First-principles data

Compound & Symmetry & System & Method & Remark & Surface formation energy [J/m2] \\
\hline
Ti2Ta2Zn & Fmmm & (010) surface, 8.7 Å film & r2SCAN+SOC & - & 2.02 \\
Mg6PtAg2 & P-3m1 & (10-10) surface, 16.2 Å film & HSE06 & doubtful: it includes the strain energy of another functional's geometry & 0.95 \\
Sn2InPdBa(100) slab & I4mm & film 7.3 angstroms in thickness & HSE06 & doubtful: it includes the strain energy of another functional's geometry & 0.67 \\
Ga4ZnAs4S(11-20) slab & R3m & film 7.9 angstroms in thickness & HISS+SOC & doubtful: it includes the strain energy of another functional's geometry & 0.70 \\
Zn2CdMgTe4(11-20) slab & R3m & film 4.4 angstroms in thickness & r2SCAN+D3(BJ)-ATM & doubtful: it includes the strain energy of another functional's geometry & 0.33 \\
VAg2BaS4(010) slab & I222 & film 7.0 angstroms in thickness & PBEsol & - & 0.24 \\
Pt2Rh2Ti3(001) slab & C2/m & film 18.8 angstroms in thickness & r2SCAN+SOC & doubtful: it includes the strain energy of another functional's geometry & 2.07 \\
Co2Ir3W(110) slab & C2/m & film 7.6 angstroms in thickness & PBEsol & - & 3.32 \\
NiTiHf2(110) slab & P4/mmm & film 6.6 angstroms in thickness & LDA & doubtful: it includes the strain energy of another functional's geometry & 2.19 \\
TaRu3 & R-3m & (0001) surface, 8.8 Å film & HSE06 & doubtful: it includes the strain energy of another functional's geometry & 2.37 \\
VNb2Se4(010) slab & C2/m & film 3.4 angstroms in thickness & HSE06 & not the ground state; doubtful: it includes the strain energy of another functional's geometry & 0.72 \\
IrCo2NiGa4 & R-3m & (11-20) surface, 10.3 Å film & HSE06 & doubtful: it includes the strain energy of another functional's geometry & 1.27 \\
AgTaZr(100) slab & P4/nmm & film 6.8 angstroms in thickness & PBEsol & - & 2.13 \\
Bi2CuO4 (bismuth cuprate) & I4/mmm & (100)-oriented surface, film 5.9 angstroms in thickness & r2SCAN+SOC & doubtful: it includes the strain energy of another functional's geometry & 0.79 \\
AlIn4P3Sb2(100) slab & I-4m2 & film 8.6 angstroms in thickness & r2SCAN+D3(BJ)-ATM & - & 0.71 \\
Bi2PdCa6(10-10) slab & P-62m & film 14.5 angstroms in thickness & r²SCAN & - & 0.53 \\